| Compound | Space group | Case | Method | Slip vector length [Å] |
|---|---|---|---|---|
| SiC | P63mc | 1/3[1-100](0001) slip, 6H polytype, in the glide set, under 2% tensile biaxial strain in the plane | r²SCAN | 1.813 |